First-principles data

Calculations on CaSb₂TiO₆ (R3, No. 146) with r2SCAN meta-GGA yield an ε_s of 13.
Calculations on K₂NaNbO₄ (I4̄, No. 82) with GGA-PBEsol yield an ε_s of 6.
Calculations on ordered Sc₀.₅In₀.₅N (I4₁/amd, No. 141) with GGA-PBEsol yield an ε_s of 46.
With GGA-PBEsol, we obtain for Cs₂TlTaSe₄ (I4̄2m, No. 121) an ε_s of 11.
Calculations on AgAuPbO2 (C2/c) with r2SCAN meta-GGA yield an ε_s of 14.
Calculations on rock-salt BaO (Fm3̄m, No. 225) with r2SCAN meta-GGA yield an ε_s of 59. In the lab, it shows a static permittivity of 34 (298 K).
With GGA-PBEsol, we obtain for ordered MgS₀.₂Te₀.₈ (I4̄m2, No. 119) an ε_s of 8.
Calculations on NaSrTeI (R3m) with GGA-PBEsol yield an ε_s of 9.